## the reaction CHCC* + O* → CCC* + OH* on Mo(111)
RPBE//rev-vdW-DF2 results
transition-state energy relative to the separately adsorbed reactants: 1.34 eV

## zincblende Si0.5Ge0.5 [No. 216], V(Si)-H(i) complex, an ordered alloy, charge -1, spin 1, about C3v symmetry, nucleus: Si with 4 Ge at 2.40 to 2.41 Å, 6.19 Å from the atom with the most spin, mean of 6 alike
DD-PBE0 on HSE06 geometries results
net unpaired spin inside the atomic Voronoi polyhedron: 0.018 electrons

## Si(001)-(2×1):H with non-rebonded SB steps, reaction SnCl4(g) + H* → SnCl3* + HCl(g) (exchange with a surface group; the two bonds swap partners) at a surface Si atom at a step's edge, 4.73 nm² cell
r2SCAN+rVV10 results
d(Sn–Si) at the TS (bond formed): 2.73 Å
d(Cl–H) at the TS (bond formed): 1.75 Å
TS bond length of the Sn–Cl bond that is cleaved: 2.62 Å
TS bond length of the Si–H bond that is cleaved: 1.73 Å
lower bound on the imaginary vibrational wavenumber of the transition state: 829 cm-1

## hydroxylated α-Al2O3(0001) with 15.3 bridging OH/nm², reaction O-H* + O-SiH2(NHtBu)* → (O)2SiH2* + tBuNH2 (later ligand exchange; following O-H* + SiH2(NHtBu)2 → O-SiH2(NHtBu)* + tBuNH2; the grafted Si is bonded to one O of the surface), 1.37 nm² cell
r2SCAN+rVV10 results
change in activation barrier due to zero-point energy: -0.09 eV

## gaseous MoH5⁺, triplet, rearranged, cation of: molybdenum pentahydride
r2SCAN-D4//ωB97X-D3(BJ) results
remark: the singlet is spin-contaminated, so the true gap is probably about twice this
electronic energy difference (singlet minus triplet): 0.42 eV

## clean TiN(100) slab, C atom (bonded to 3 H and C; one of 4 alike) of intact adsorbed SiH3(NiPr2), coverage 0.86 per nm²
r2SCAN ΔSCF on r2SCAN+rVV10 geometries results
remark: its lab check passed, but had no case like this; the hole is probably overscreened in this small cell; a charge-transfer final state, so the main line may lie higher
C 1s core-electron binding energy (CEBE) from EF on a scale anchored to one measured line: 286.26 eV

## amorphous In-Ga-Zn oxide (In:Ga:Zn = 3:1:1), In atom (with a share of the trapped electrons; neighbours O at 2.08, 2.11 and 2.14 Å; nearest metal In at 2.76 Å; 1.56 Å from the defect) at an O vacancy holding one H (charge -1; as H on metal; the missing O was bonded to 2 In and 1 Zn; nearest metals In at 1.6 Å, In at 2.1 Å, In at 2.2 Å, Zn at 2.6 Å and Zn at 3.1 Å)
r2SCAN ΔSCF results
remark: not checked against measurements; a learned potential made the glass; it may ionize in a larger cell; metals trap two of the electrons, and in HSE06 such forms are almost never as stable as charge +1; without the cell's charged background, about 0.2 eV higher per unit of positive charge
In 3d core-level binding energy shift relative to the In average in the defect-free film: -0.60 eV

## loss of one Br atom from adsorbed SiBrCl3 to the surface, forming SiCl3* and Br*, on Si-terminated TaSi2(10-12)
rev-vdW-DF2 results
remark: not checked against measurements
reaction energy for separately adsorbed reactants and products: -1.21 eV

## α-cristobalite SiO2(101) with single silanols (one OH per surface Si) at 4.9 per nm², reaction O-GaMe2* + H2O → O-GaMe(OH)* + CH4 (co-reactant's ligand exchange; following O-H* + GaMe3 → O-GaMe2* + CH4; the grafted Ga is bonded to one O and one OH of the surface), 1.63 nm² cell
r2SCAN+rVV10 results
Bader charge of the reacting Ga atom at the transition state: 1.68 e
Bader charge of the reacting C atom at the transition state: -0.49 e

## OCHNCHO* on Cu(111)
r2SCAN+rVV10//rev-vdW-DF2 results
remark: the same calculation in rev-vdW-DF2 missed its lab check
formation energy ΔEf with respect to gaseous H2O, CH4, NH3 and H2: 3.33 eV

## reaction Pt(CH3)3(Cp)* → Pt(cyclo[CCHCHCHCH])(CH3)3* + H* on Si-terminated PtSi(011) (axes b < a < c)
r2SCAN+rVV10//rev-vdW-DF2 results
remark: this method puts whole depositions too far uphill
reaction energy for separately adsorbed reactants and products: -1.93 eV

## Si–H bond cleavage in the silicon cluster model Si(SiH3)2F-H by OH⁻ in aqueous solution, 3 further explicit waters, etchant at 1 mol/L, associative path
B3LYP-D4/C-PCM results
remark: this method missed its lab check
rise in G at 25 °C evaluated between the same two points as the ωB97M-V barrier: 44.7 kJ/mol

## dissociative electron attachment to gas-phase AsFCl yielding F⁻ and AsCl
CCSD(T)//ωB97X-D3(BJ) results
remark: not checked against measurements
minimum energy thermochemically required for the reaction at 0 K: 0.99 eV

## Ru [No. 194]
PBEsol on rescaled r2SCAN geometries results
remark: not checked against measurements
bulk ballistic G/A along [1-100] (T = 300 K): 1.42 ×10¹⁵ S/m²

## the reaction SiHF3* → SiHF2* + F* on Si-terminated IrSi(011) (axes b < a < c)
rev-vdW-DF2 results
remark: this method missed its lab check; the path may rise further; only an estimate, as no saddle converged; further bonds break past the saddle
ETS − EIS, with the adsorbed reactant as initial state: 0.12 eV
energy of the activated complex relative to the reactant in the gas phase: -0.13 eV

## perovskite SrTiO3:Mg,Nb (1 Mg_Ti + 2 Nb_Ti per 8 f.u.), lowest arrangement found, stress-free, space group P1
DD-PBE0 on r2SCAN+rVV10 geometries results
remark: not checked against measurements; its symmetry isn't settled
calculated VBM–CBM gap: 3.56 eV